Calculations on Bi₂O₃ (P4̄2₁c) with HSE06 hybrid DFT yield a calculated band gap of 2.69 eV. In experiments on it, the band gap is 2.58 eV (β, tetragonal).